Simulation summary

With transition-state theory on rev-vdW-DF2//r2SCAN+rVV10, we obtain for the reaction SiH3Cl(g) → SiH2Cl* + H* (dissociative adsorption) at the two atoms of one dimer (bare Si and bare Si) on (001)-oriented Si with an otherwise Cl-saturated 2×1 surface reconstruction (2.36 nm² cell) (remark: r2SCAN+rVV10 missed its lab check on barriers) a log10 of the gas-surface reaction rate per available site (s⁻¹) at a reactant partial pressure of 1 Torr and 400 °C of 4.7, a log10 of the gas-surface reaction rate per available site (s⁻¹) at a reactant partial pressure of 1 Torr and 600 °C of 4.1, a log10 of the gas-surface reaction rate per available site (s⁻¹) at a reactant partial pressure of 1 Torr and 800 °C of 3.7, a log10 of the gas-surface reaction rate per available site (s⁻¹) at a reactant partial pressure of 1 Torr and 1000 °C of 3.5, a log10 of the rate constant (s⁻¹) for reaction from the adsorbed state at 400 °C of 11.2 and a log10 of the rate constant (s⁻¹) for reaction from the adsorbed state at 600 °C of 11.5.
With r2SCAN + T-matrix and Boltzmann transport, we obtain for Be substituting for Al in aluminum antimonide (charge -1, no free-carrier scattering) (remark: this method missed its lab check on dopants that give free carriers; the defect's scattering is probably a little low) a defect density required to reduce the lattice thermal conductivity by 10% at 300 K of 2.6e+19 cm⁻³ and a defect density required to reduce the lattice thermal conductivity by 50% at 300 K of 5.1e+20 cm⁻³.
Calculations on the reaction MoO2Cl2 → MoO2Cl* + Cl* at a full inhibitor layer of 1,3-dimethylimidazol-2-ylidene (bound by IMe → C5H7N2* + ½ H2; 2.6 per nm²) on bare Mo(110) (1.54 nm² cell) with optB88-vdW//r2SCAN+rVV10 (remark: not checked against measurements; an unconfirmed saddle; the inhibitors move aside, over an unknown barrier) yield an E$_{TS}$ − E(separated reactants) of -1.36 eV and an activation barrier from the adsorbed state of 0.17 eV.
Calculations on Co substituting for Ga in β-gallium oxide (charge +1, spin 1/2, on the Ga site with 6 O at a mean 2.00 Å, about Cs symmetry, nucleus: O with 1 Co at 1.87 Å and 2 Ga at 1.87 to 1.99 Å, 1.87 Å from the atom with the most spin, mean of 2 alike) with r2SCAN on HSE06 geometries yield a Voronoi spin population of the atom of 0.022 electrons.
With r²SCAN, we obtain for a Zn atom (bonded to 4 O; 2.76 Å from the defect) at interstitial H (charge +1; as a hydroxyl; nearest metals Zn at 2.3 Å, In at 2.5 Å, Zn at 2.6 Å, Ga at 2.6 Å and Zn at 2.8 Å) in amorphous form of InGaZnO$_4$ (remark: such values missed their lab check; a learned potential made the glass; the sign means little, as η is near 1) a C_Q (e²qQ/h) of ⁶⁷Zn of -18.4 MHz and an electric-field-gradient (EFG) asymmetry η of 0.99.
Calculations on the O self-interstitial in monoclinic hafnium oxide (P2$_1$/c) (net spin 1 μB at charge +1 and 0 μB at charge 0) with HSE06 yield an offset ΔQ of the potential energy curve minima for charge states +1 and 0 of 6.21 amu^½ Å and a max. atomic displacement, +1/0 of 0.86 angstrom.
With scalar-relativistic r2SCAN, we obtain for the rhodium–lutetium neutral-atom pair in isolation (lowest electronic state found, head-on collision, by centre-of-mass energy) (remark: not checked against measurements) a classical turning point at 1 eV of 1.675 angstrom, a classical turning point at 3 eV of 1.630 angstrom, a classical turning point at 10 eV of 1.522 angstrom, a classical turning point at 30 eV of 1.362 angstrom, a classical turning point at 100 eV of 1.142 angstrom and a classical turning point at 300 eV of 0.931 angstrom.
With HSE06 + transition-state theory with r2SCAN prefactors, we obtain for vacant O site in amorphous In–Ga–Zn oxide (In:Ga:Zn = 2:1:3) (162-atom sample no. 7) (remark: a learned potential made the glass; not checked against measurements) a common logarithm of the defect's effective diffusion coefficient in cm² s⁻¹, 100 °C, E$_F$ = E$_C$, trapping at charge 0 included of -20.2, a common logarithm of the defect's effective diffusion coefficient in cm² s⁻¹, 200 °C, E$_F$ = E$_C$, trapping at charge 0 included of -16.1, a common logarithm of the defect's effective diffusion coefficient in cm² s⁻¹, 300 °C, E$_F$ = E$_C$, trapping at charge 0 included of -13.5 and a common logarithm of the defect's effective diffusion coefficient in cm² s⁻¹, 400 °C, E$_F$ = E$_C$, trapping at charge 0 included of -11.6.
Calculations on the aqueous Si(OH)$_3$-CH$_2$SiH$_3$ + OH⁻ reaction (Si-C bond broken, SiC or SiCO cluster model) (2 further explicit waters, etchant at 1 mol/L, associative path) with PBE0-D3(BJ)/SMD//B3LYP-D4 (remark: this method missed its lab check; the change with temperature is unreliable) yield a base-10 logarithm of the per-bond Eyring rate in s⁻¹ at 80 °C and an etchant concentration of 1 mol L⁻¹ of -2.2.
With ωB97X-D3(BJ), we obtain for the bimolecular gas-phase addition step BCl$_3$ + MoO$_2$F$_2$ → MoO(BCl$_2$O)ClF$_2$ a Mo Hirshfeld charge (product) of 1.00 e and a B Hirshfeld charge (product) of 0.21 e.
With PBE0-D3(BJ)//ωB97X-D3(BJ), we obtain for the gas-phase dissociative ionization e⁻ + ZrCl4(NMe3) → ZrCl4⁺ + NMe3 + 2 e⁻ (remark: not checked against measurements) a thermochemical reaction threshold ΔE(0 K) of 12.10 eV.
With r²SCAN, we obtain for the Σ99 (557)[1-10] symmetric tilt grain boundary in diamond-cubic C (remark: a lower structure may exist) a r$_{max}$ of interstitial sites (site centre to nearest nucleus) of 1.86 angstrom.
Calculations on a Si dangling bond with two C back-bonds and one N back-bond near the nitridated SiO2/4H-SiC(11-20) interface (0.6 Å into the 4H-SiC from interface 2, total charge 0, reaction: Si-H → H in one of that atom's back bonds) with r2SCAN + transition-state theory with a kT/h prefactor (remark: one path at one site in one model; the same calculation in HSE06 missed its lab check) yield a decadic logarithm of the forward rate constant in 1/s, corrected for zero-point energy, at 125 °C of -25.3, a decadic logarithm of the forward rate constant in 1/s, corrected for zero-point energy, at 400 °C of -9.4, a log10 of the reverse-reaction rate per second with zero-point vibrational energy correction, 125 °C of 9.2 and a log10 of the reverse-reaction rate per second with zero-point vibrational energy correction, 400 °C of 10.9.
With r²SCAN, we obtain for O_i defect in amorphous In-Ga-Zn oxide, cation ratio In:Ga:Zn = 5:1:6 (at a site where it rests at charge 0 as a peroxide ion, with O bonded to Ga at 1.88 Å, Zn at 1.98 Å, and O bonded to Zn at 1.98 Å, Zn at 2.01 Å, Fermi level at the conduction band minimum, against ½O2) (remark: a learned potential made the glass; not checked against measurements, and a related check on crystals missed; one site in one model) a formation energy in charge state 0 of 0.47 eV.
Calculations on the gas-phase dissociative ionization e⁻ + SnH2(NMe3) → SnH2⁺ (as loosely held pieces) + NMe3 + 2 e⁻ with CCSD(T)//ωB97X-D3(BJ) (remark: not checked against measurements) yield a thermochemical reaction threshold ΔE(0 K) of 8.84 eV.
Calculations on PF$_2$O* → PFO* + F* on Ru(0001) with r2SCAN+rVV10//rev-vdW-DF2 (remark: not checked against measurements) yield a ΔE of reaction with adsorbates at infinite separation of 0.16 eV.
With RPBE//r2SCAN+rVV10, we obtain for the reaction O(surface) + 2 HCl(g) → 2 Cl(surface) + H2O(g) on Cl-substituted anatase TiO$_2$(101), with 3.4 O/nm² of the initially bare surface replaced by 2 Cl per O (1.16 nm² cell) (remark: not checked against measurements) an average reaction energy from zero to this coverage of -0.18 eV and a mean energy of reaction for raising the coverage from 2.6 per nm² to this value of 0.31 eV.
With r²SCAN, we obtain for Sn substituting for Si at the 30° Si-core basal Shockley partial in hexagonal silicon carbide (P6$_3$mc) (4H polytype, Burgers vector 1/3⟨1-100⟩, line along ⟨11-20⟩, glide plane (0001), core structure: glide set, with its core atoms paired along the line, one defect per 12.3 Å of line) (remark: this method missed its lab check in Si) a binding energy to the dislocation in charge state 0 (positive = attractive) of 0.62 eV.
With transition-state theory with Eckart tunneling on ωB97M-V//ωB97X-D3(BJ), we obtain for the exchange reaction TiBr$_4$(g) + Si$_2$H$_6$(g) → TiHBr$_3$(g) + SiH$_3$SiH$_2$Br(g) (remark: not checked against measurements) a decadic logarithm of the fraction of reactive collisions in the infinite-pressure limit at 100 °C of -20.6, a decadic logarithm of the fraction of reactive collisions in the infinite-pressure limit at 200 °C of -17.1, a decadic logarithm of the fraction of reactive collisions in the infinite-pressure limit at 300 °C of -14.9 and a decadic logarithm of the fraction of reactive collisions in the infinite-pressure limit at 400 °C of -13.3.
Calculations on an O atom (bonded to O and 2 Mg of the surface) of adsorbed atomic O on bare MgO(100) (coverage 0.71 per nm²) with r2SCAN ΔSCF on r2SCAN+rVV10 geometries (remark: not checked against measurements; less sure, as electrons probably drifted into a level that the hole pulls down) yield an E$_B$(O 1s) − E$_B$(O 1s of O bonded to 2 H in gas-phase H$_2$O) of -4.36 eV and a final-state contribution to the O 1s core-level shift relative to O bonded to 2 H in gas-phase H$_2$O of -3.48 eV.
Calculations on the reaction O-H* + MoO2Cl2 → O-MoO2Cl* + HCl (first ligand exchange) on hydroxylated Y$_2$O$_3$ (bixbyite) (111), 3.1 bridging OH/nm^2 (1.94 nm² cell) with rev-vdW-DF2//r2SCAN+rVV10 (remark: r2SCAN+rVV10 missed its lab check on barriers; a higher saddle may lie on the way; a lower path may exist) yield an activation energy from the adsorbed state of 1.75 eV, a saddle-point energy relative to the separated reactants of -0.86 eV and a barrier for the back reaction of the adsorbed products of 0.49 eV.
With ωB97M-V//ωB97X-D3(BJ), we obtain for the SiCl⁻ + SH channel of dissociative attachment to SiCl(SH) in the gas phase (remark: not checked against measurements) a thermochemical reaction threshold ΔE(0 K) of 2.60 eV.
Calculations on antipolar orthorhombic (Pbca) HfO2 with Ca on 3.12% of the cation sites and compensating vacancies on 1.56% of the O sites (clamped to the polar phase's (111) plane at -3% biaxial strain, in its own lowest orientation, one quasi-random Hf31CaO63 cell) with LDA (remark: not checked against measurements) yield a pseudocubic short-axis length of 4.907 angstrom, a middle pseudocubic lattice parameter of 4.975 angstrom and a length of the longest pseudocubic cell edge of 5.123 angstrom.
Calculations on wurtzite AlN alloyed with Sc at 41.7% of the cation sites (stress-free, one quasi-random Al28Sc20N48 cell) with LDA (remark: the same calculation in r2SCAN+rVV10 missed its lab check) yield an ε∞ (E ⊥ c) of 5.58 and an ε$_∞$,∥ of 5.94.
With LAK on r2SCAN geometries, we obtain for an O atom (bonded to 2 In and 1 Zn at 1.94 to 2.16 Å) in In-Zn-O in the amorphous phase (In:Zn at. ratio 1:3) (defect-free, quenched sample 2) (remark: such values missed their lab check; a learned potential made the glass) a ¹⁷O NMR quadrupolar coupling parameter C_Q of 4.24 MHz.
With GGA-PBEsol, we obtain for cubic tantalum nitride (Fm-3m) (in tension along [100], other stresses relaxed) (remark: the same calculation in r2SCAN missed its lab check; in r2SCAN the structure is unstable, or nearly so, even before it's strained; earlier instabilities weren't tested) an ideal tensile strength σ$_{ideal}$ at the first Cauchy stress maximum of 29.1 GPa.
Calculations on the prereaction complex for the ligand exchange MoO$_2$I$_2$(g) + BH$_3$(g) → MoH(O)$_2$I(g) + BH$_2$I(g) (singlet) with ωB97X-D3(BJ) yield a B–I distance (bond formed in the reaction) of 3.89 angstrom and a B–I Mayer BO (bond made in the reaction) of 0.00.
With RPBE//rev-vdW-DF2, we obtain for the reaction SiHF* → SiF* + H* on Si-terminated C49-TiSi2(021) (axes a < c < b) a forward activation barrier from the adsorbed reactant of 0.34 eV.
Calculations on a C atom (in C2H8AlHfO3; bonded to 3 H and Al; one of 2 alike) of the adsorbed product of the step Hf-O-H* + AlMe3 → Hf-O-AlMe2* + CH4 (earlier: HfCl4 binds at O-H and loses Cl as HCl, then H2O replaces the grafted group's Cl with OH, releasing HCl (three times)) on α-cristobalite SiO$_2$(101) surface with 4.9 single silanol groups per nm² (coverage 0.61 per nm²) with r2SCAN on r2SCAN+rVV10 geometries (remark: the product may have lower forms) yield a ground-state Bader charge of C of -0.66 e, a QTAIM charge of C in the presence of the core hole, including the hole's charge of -1.33 e, an adsorbate's uptake of Bader electrons in response to core ionisation (overstates the charge transfer) of 0.09 and a spread of initial-state C 1s binding-energy shifts over like sites (maximum minus minimum) of 0.22 eV.
With HISS, we obtain for Ta substituting for Si in zincblende Si$_{0.5}$Ge$_{0.5}$ (an ordered alloy, net spin 1 μB at charge 0 and 2 μB at charge -1) (remark: such values missed their lab check) a relaxation energy in charge state 0, from the equilibrium geometry of charge state -1 of 0.03 eV, a Huang–Rhys S of the final charge state 0 after a vertical transition at the geometry of charge state -1 of 1.6, an effective mode energy in charge state 0, one-dimensional 0/-1 configuration coordinate of 21 meV, a relaxation energy in charge state -1, from the equilibrium geometry of charge state 0 of 0.03 eV, a Huang–Rhys S of the final charge state -1 after a vertical transition at the geometry of charge state 0 of 1.6 and an effective mode energy in charge state -1, one-dimensional 0/-1 configuration coordinate of 21 meV.
Calculations on the third transition state for Si–N bond breaking in silicon nitride wet etching by aqueous H$_3$PO$_4$ (cluster model Si(NH$_2$)$_2$F-NH$_2$) (3 further explicit waters, etchant at 1 mol/L, associative path; at this point: Si-O forms) with ωB97M-V/SMD//B3LYP-D4 yield a Wiberg bond index of the Si–N bond to the leaving group of 0.51, a central Si atomic charge (IAO) of 1.86 e, a q$_{IAO}$(leaving N) of -0.76 e and a Wiberg index of the developing Si···O bond of 0.07.
With r²SCAN, we obtain for S-for-Si substitution at the (114)[1-10] symmetric tilt grain boundary in WSi$_2$ with the C11b structure (substituting for Si 3.5 Å from the boundary plane, one solute atom per 0.82 nm²) (remark: not checked against measurements) an impurity segregation energy with respect to a substitutional lattice site in bulk WSi$_2$ (negative if bound) of -0.64 eV.